{"formula": "BaCu2AlSe4", "sg": "I222", "xc": "r2SCAN+rVV10", "nearest-neighbour bond length d(Cu–Se) [angstrom]": 2.33, "nearest-neighbour bond length d(Al–Se) [angstrom]": 2.38, "nearest-neighbour bond length d(Ba–Se) [angstrom]": 3.24}
{"formula": "La2YMg6", "sg": "P6/mmm", "xc": "r²SCAN", "V_zz at the La nucleus [×10²¹ V/m²]": 19.9, "electric field gradient asymmetry η at the lanthanum nucleus": 0.00, "abs(C_Q) for La [MHz]": 99.0, "highest ν_NQR(La) [MHz]": 21.2, "V_zz at the Y nucleus [×10²¹ V/m²]": -1.39, "electric field gradient asymmetry η at the yttrium nucleus": 0.00}
{"formula": "monoclinic Na₂Ge₃P₃", "sg": "C2/m, no. 12", "xc": "r²SCAN", "first-order pressure coefficient of the electronic gap [meV/GPa]": -25.8, "computed slope of E_g versus the natural logarithm of volume [eV]": 0.80, "computed dE_g^dir/d ln V [eV]": 0.96, "bulk modulus −V(∂P/∂V) [GPa]": 31.0}
{"formula": "Ti2Pd3Cu", "sg": "P4mm", "xc": "r²SCAN", "Ti 3d projected DOS at the Fermi level (states/eV per Ti atom)": 0.58, "Pd 4d projected DOS at the Fermi level (states/eV per Pd atom)": 0.10, "Cu 3d projected DOS at the Fermi level (states/eV per Cu atom)": 0.035}